Computed values

With optB88-vdW//rev-vdW-DF2, we obtain for the CCHCHCCHC adsorbate on Ru(10-11) (remark: the same calculation in rev-vdW-DF2 missed its lab check) an E_form using CH4 gas and H2 gas as references of 4.63 eV.
Calculations on CH2CHCH2-precovered Mo(110) (2.7 CH2CHCH2 per nm²) with adsorbed CH3CH2O (slab area 1.12 × 10⁻¹⁴ cm² per cell) with rev-vdW-DF2 (remark: this method missed its lab check on clean surfaces) yield a formation energy relative to CH4(g), H2O(g) and H2(g) of 0.11 eV and a shift in adsorption energy vs. the clean surface (positive if weaker) of 0.26 eV.
Calculations on NH2 adsorbed on Rh(111) with an N precoverage of 6.0 nm⁻² (slab area 1.01 × 10⁻¹⁴ cm² per cell) with rev-vdW-DF2 (remark: this method missed its lab check on clean surfaces; the layer has a lower arrangement that the search missed) yield an E_form using NH3 gas and H2 gas as references of -0.32 eV and a shift in adsorption energy vs. the clean surface (positive if weaker) of 0.17 eV.
With optB88-vdW//rev-vdW-DF2, we obtain for cyclo[CCCHCHCH] adsorbed on Ni-terminated δ-Ni2Si(100) (axes b < a < c) (remark: the same calculation in rev-vdW-DF2 missed its lab check) an E_form using CH4 gas and H2 gas as references of 5.94 eV.
Calculations on CHCHCC adsorbed on the Al/Rh termination of RhAl(110) with r2SCAN+rVV10//rev-vdW-DF2 (remark: the same calculation in rev-vdW-DF2 missed its lab check) yield an E_form using CH4 gas and H2 gas as references of 6.41 eV.
Calculations on self-trapped holes (a peroxide at charge +2) in amorphous Ga-Zn oxide (Ga:Zn = 1:5) (mean over sites at the top of the valence band, Fermi level at the conduction band minimum, against the perfect film) with DD-PBE0 (remark: a learned potential made the glass; not checked against measurements, and a related check on crystals missed) yield a formation energy of the defect in the +2 charge state of 4.79 eV.
Calculations on Si2 adsorbed on the Si-terminated C54 TiSi2(111) surface with r2SCAN+rVV10//rev-vdW-DF2 (remark: the same calculation in rev-vdW-DF2 missed its lab check) yield an E_form using SiH4 gas and H2 gas as references of -0.13 eV.
Calculations on Cl on O's site in amorphous In-Zn oxide (In:Zn = 2:1) (at an O site originally bonded to Zn at 1.87 Å, In at 2.04 Å, Zn at 2.05 Å, Fermi level at the conduction band minimum, against ½Cl2 and ½O2) with HSE (remark: a learned potential made the glass; not checked against measurements; one site in one model) yield a formation energy of the defect in the +1 charge state of 0.79 eV and a formation energy of the defect in the -1 charge state of 2.05 eV.
Calculations on surface-bound SiFI on PtSi (011) in the b < a < c axis setting, Si-terminated with rev-vdW-DF2 (remark: this method missed its lab check) yield a formation energy with HF(g), SiH4(g), HI(g) and H2(g) as reference species of -2.64 eV.
With HSE, we obtain for N_O in amorphous In-Ga-Zn-O (In:Ga:Zn = 3:1:2) (at an O site originally bonded to Zn at 1.94 Å, Ga at 1.95 Å, Zn at 2.06 Å, In at 2.24 Å, Fermi level at the conduction band minimum, against ½N2 and ½O2) (remark: a learned potential made the glass; not checked against measurements, and a related check on crystals missed; one site in one model; may include the glass's own relaxation) a formation energy of the defect in the +1 charge state of 4.91 eV and a formation energy of the defect in the -1 charge state of 3.44 eV.
With DD-PBE0, we obtain for Cl on O's site in amorphous Ga-Zn oxide (Ga:Zn = 2:1) (at an O site originally bonded to Ga at 1.84 Å, Ga at 1.88 Å, Zn at 1.96 Å, Fermi level at the conduction band minimum, against ½Cl2 and ½O2) (remark: a learned potential made the glass; not checked against measurements; one site in one model) a formation energy of the defect in the +1 charge state of 2.90 eV.
Calculations on atomic H adsorbed on Ir(111) precovered with 1.9 (MeCp) per nm² (slab area 1.61 × 10⁻¹⁴ cm² per cell) with r2SCAN+rVV10//rev-vdW-DF2 (remark: the same calculation in rev-vdW-DF2 missed its lab check on clean surfaces) yield a formation energy relative to H2(g) of -0.55 eV.
With RPBE//rev-vdW-DF2, we obtain for Ti(CH3CH(CH2)CH3)(CH3)Cl2 on Al-terminated Al3Ti(110) (remark: the same calculation in rev-vdW-DF2 missed its lab check) a formation energy ΔE_f with respect to solid titanium and gaseous CH4, HCl and H2 of 1.04 eV.
Calculations on SiCl2N(CH3)2 adsorbed on Ni/Si-terminated NiSi(111) with rev-vdW-DF2 (remark: this method missed its lab check) yield a formation energy referenced to gas-phase CH4, NH3, SiH4, HCl and H2 of -2.03 eV.
With HSE, we obtain for oxygen vacancy in amorphous In–Ga–O (In:Ga = 1:2) (average over 4 sites with 2 In + 2 Ga around the O site, E_F at the CBM, relative to ½O2) (remark: a learned potential made the glass; not checked against measurements; some of its traps are shallow in r2SCAN, and may ionise in a larger cell) a formation energy of the defect in the 0 charge state of 3.50 eV.
Calculations on CH2CN* on Si-terminated TaSi2(10-12) with RPBE//rev-vdW-DF2 (remark: the same calculation in rev-vdW-DF2 missed its lab check) yield a formation energy relative to CH4(g), NH3(g) and H2(g) of 3.44 eV.
With HISS, we obtain for an O2 molecule at an interstitial site in amorphous InGaZnO with an In:Ga:Zn ratio of 2:1:1 (next to a cavity, relaxed structure at charge 0: triplet-state O2, first O not metal-bound, second O bound to Zn at 2.49 Å, E_F = E_C, O2 gas reference) (remark: a learned potential made the glass; not checked against measurements, and a related check on crystals missed; without dispersion; one site in one model) a formation energy of the defect in the 0 charge state of 1.21 eV, a formation energy of the defect in the -1 charge state of 0.11 eV and a formation energy of the defect in the -2 charge state of -0.54 eV.
With HSE, we obtain for the Cl_O defect in melt-quenched amorphous InGaZnO4 (quench rate: 270 K/ps) (E_F = E_C, relative to ½Cl2 and ½O2, O site bonded in the pristine host to Zn at 1.89, 1.95 and 2.10 Å and In at 2.17 Å) (remark: a learned potential made the glass; not checked against measurements; one site in one model; includes a lasting rearrangement of the glass) a formation energy of the defect in the +1 charge state of 0.81 eV and a formation energy of the defect in the -1 charge state of 1.51 eV.
Calculations on PF2 adsorbed on Pt(111) with rev-vdW-DF2 (remark: this method missed its lab check) yield a formation energy relative to HF(g), PH3(g) and H2(g) of -2.92 eV.
With HSE, we obtain for Cl on O's site in amorphous In-Ga-Zn oxide (In:Ga:Zn = 1:4:1) (at an O site originally bonded to Ga at 1.83 Å, Ga at 1.87 Å, In at 2.25 Å, Fermi level at the conduction band minimum, against ½Cl2 and ½O2) (remark: a learned potential made the glass; not checked against measurements; one site in one model) a formation energy of the defect in the +1 charge state of 2.08 eV and a formation energy of the defect in the -1 charge state of 3.16 eV.
Calculations on N_O in amorphous In-Ga-Zn-O (In:Ga:Zn = 3:2:1) (Fermi level at E_c, reference states 1/2 N2 and 1/2 O2, first shell of the O site before defect formation: Ga 1.87 Å, Zn 2.04 Å, Zn 2.09 Å, In 2.10 Å) with DD-PBE0 (remark: a learned potential made the glass; not checked against measurements, and a related check on crystals missed; one site in one model; includes a lasting rearrangement of the glass) yield a formation energy of the defect in the +1 charge state of 6.58 eV.
With optB88-vdW//rev-vdW-DF2, we obtain for the CH3N(CH)CH2CN(CH3)CH3 adsorbate on Co(0001) (remark: the same calculation in rev-vdW-DF2 missed its lab check) a formation energy relative to CH4(g), NH3(g) and H2(g) of 5.85 eV.
Calculations on CCHCHCC adsorbed on the Al/Ir termination of IrAl(110) with optB88-vdW//rev-vdW-DF2 (remark: the same calculation in rev-vdW-DF2 missed its lab check) yield an E_form using CH4 gas and H2 gas as references of 6.99 eV.
Calculations on NH2 adsorbed on Si-terminated hexagonal MoSi2(10-11) with optB88-vdW//rev-vdW-DF2 (remark: the same calculation in rev-vdW-DF2 missed its lab check) yield an E_form using NH3 gas and H2 gas as references of -1.27 eV.
With r²SCAN, we obtain for an O vacancy near the interface of amorphous Al2O3 on amorphous SiO2 (2.6 Å into the amorphous Al2O3 from interface 1, at a site bonded to 3 Al, Fermi level at the VBM of amorphous Al2O3, against O2 molecules) (remark: one site in one model; a nearby site is lower; a lower state of another sort isn't counted; not converged with the cell's size; a lower structure may be missing; not checked against measurements) a formation energy, charge state +2 of 1.07 eV.
With HSE06 (relaxed in HSE06), we obtain for F_O in amorphous In-Ga-Zn-O (In:Ga:Zn = 1:3:2) (O site originally coordinated by two Ga (1.82, 1.88 Å) and one Zn (1.94 Å), Fermi level at the CBM, referenced to ½F2 and ½O2) (remark: a learned potential made the glass; not checked against measurements; one site in one model; the ion has left its site, so it's more like an interstitial near a neutral vacancy) a formation energy of the defect in the -1 charge state of 0.20 eV.
With HSE, we obtain for interstitial H atom in the vicinity of the a-HfO2/a-In3GaZn2O8 interface (z = 3.6 Å into a-In3GaZn2O8 (z = 0 at interface 2), nearest bonded atoms 1 O at q = +1, 1 Ga and 1 In at q = -1, ε_F = ε_VBM of a-In3GaZn2O8, μ set by molecular H2) (remark: one site in one model; not checked against measurements) a formation energy, charge state +1 of -2.78 eV.
Calculations on fluorine interstitial (F_i) in a-In-Ga-Zn-O with In:Ga:Zn = 1:1:2 (site where it relaxes to a fluoride ion in the -1 charge state, F coordinated to Zn (2.05 Å) and In (2.12 Å), Fermi level at the CBM, relative to ½F2) with r²SCAN (remark: a learned potential made the glass; not checked against measurements; one site in one model) yield a formation energy of the defect in the -1 charge state of -3.18 eV.
Calculations on CHCHCHC adsorbed on Al/Sc-terminated Al3Sc(111) with optB88-vdW//rev-vdW-DF2 (remark: the same calculation in rev-vdW-DF2 missed its lab check) yield an E_form using CH4 gas and H2 gas as references of 4.17 eV.
With HISS, we obtain for F_O in amorphous In-Ga-Zn-O (In:Ga:Zn = 2:1:3) (O site, original bond lengths 1.89 Å (Zn), 2.05 Å (In), 2.12 Å (In), Fermi energy at the CBM, relative to ½F2 and ½O2) (remark: a learned potential made the glass; not checked against measurements; one site in one model) a formation energy of the defect in the +1 charge state of -1.34 eV.
With DD-PBE0, we obtain for F_O in amorphous In-Ga-Zn-O (In:Ga:Zn = 1:3:6) (E_F = E_C, relative to ½F2 and ½O2, O site with Zn neighbors at 1.97, 1.97, 1.98 and 2.07 Å in the pristine host) (remark: a learned potential made the glass; not checked against measurements; one site in one model; the ion has left its site, so it's more like an interstitial near a neutral vacancy) a formation energy of the defect in the -1 charge state of -0.21 eV.
Calculations on MoBr2* on Si-terminated Mo3Si(110) with r2SCAN+rVV10//rev-vdW-DF2 (remark: the same calculation in rev-vdW-DF2 missed its lab check) yield an energy of formation from Mo(s), HBr(g) and H2(g) of -2.55 eV.